DFT results

ZnO, C on the O site (CO), charge -1, spin 1/2, about C1 symmetry, nucleus: Zn with 1 C at 1.96 Å and 3 O at 1.98 to 2.03 Å, 1.96 Å from the atom with the most spin
functional: HSE06
quadrupole coupling eQVzz/h of ⁶⁷Zn: -16.6 MHz
field-gradient asymmetry η: 0.45
net spin on the atom (in its Voronoi cell): 0.066 electrons
net s spin on the atom (in its PAW sphere): 0.018 electrons
net p spin on the atom (in its PAW sphere): 0.025 electrons
net d spin on the atom (in its PAW sphere): 0.021 electrons